Calculated properties

C16H6Cl2N4 (space group P21/c), at 2 GPa by DFT-r2SCAN → hole mass (harmonic mean over directions) 2.176 m_e
V3Ga (space group P63/mmc) by DFT-r2SCAN → volume 13.6 Å³ per atom
Au2Nb2V (space group #139) by PET-MAD-S 1.6 (machine-learned potential) → energy of formation -0.15 eV per atom
Co4Ni3Pt (space group #12) by DFT-r2SCAN (remark: doubtful: it includes the strain energy of another functional's geometry) → energy of formation 0.00 eV per atom